GaO6Sc3 (space group R3), +3.6% [1-100] uniaxial strain, lateral dimensions fixed | LDA | hole conductivity effective mass (directional harmonic mean): 1.196 mₑ | strain-induced change in total energy: 13.83 meV/atom | uniaxial stress (+ tensile, − compressive): 11.56 GPa
double perovskite AlO6SbSr2 | PBEsol (remark: doubtful) | hole conductivity effective mass (directional harmonic mean): 0.946 mₑ
InMnBr3 (space group R3m) | PBE (remark: not the ground state; doubtful) | hole conductivity effective mass (directional harmonic mean): 0.439 mₑ
Al2InN6Y3 (space group P3m1) | PBE | hole conductivity effective mass (directional harmonic mean): 0.808 mₑ
Ba2InO6Sb (space group P4/mmm) | r2SCAN (remark: doubtful) | hole conductivity effective mass (directional harmonic mean): 0.632 mₑ
tin(II) oxide (space group Cmc2_1), under an applied pressure of 1 GPa | LDA | hole conductivity effective mass (directional harmonic mean): 0.908 mₑ
AlGaIn2P4 (space group P-4m2), (001)-plane biaxial strain: -1% | r2SCAN | hole conductivity effective mass (directional harmonic mean): 0.245 mₑ | strain-induced change in total energy: 1.758 meV/atom | mean in-plane stress (negative in compression): -1.203 GPa
GeSi (space group R-3m), (0001)-plane biaxial strain: +1.5% | LAK | hole conductivity effective mass (directional harmonic mean): 0.157 mₑ
PtSe4Zr (space group P2/m) | r2SCAN+rVV10 | hole conductivity effective mass (directional harmonic mean): 0.363 mₑ | Voigt–Reuss–Hill shear modulus: 20.09 GPa | isotropic Young's modulus in the Voigt–Reuss–Hill (VRH) scheme: 50.68 GPa | Poisson's ratio νH in the Hill approximation: 0.262
orthorhombic H2NNa, +4.5% axial strain in the [001] direction | PBEsol+D3(BJ) (remark: doubtful: it relaxed to a cell whose proportions differ from the given one's by over 8%) | hole conductivity effective mass (directional harmonic mean): 2.721 mₑ | strain-induced change in total energy: 1.548 meV/atom | uniaxial stress (+ tensile, − compressive): 0.929 GPa
zirconium(IV) iodide (space group P-43m), (001) in-plane biaxial strain of +2%, no out-of-plane cell relaxation | rev-vdW-DF2 (remark: doubtful) | hole conductivity effective mass (directional harmonic mean): 1.883 mₑ
ScAl3B2N6 (space group P3m1), at 16 GPa | PBE | hole conductivity effective mass (directional harmonic mean): 0.925 mₑ